compound, method, remark, segregation energy from its most stable site in bulk Ta (negative if bound) [eV]
diffusion of O along the Σ3 (112) symmetric tilt grain boundary with a [1-10] tilt axis in bcc Ta, PBEsol, the same calculation in r2SCAN missed its lab check, -0.35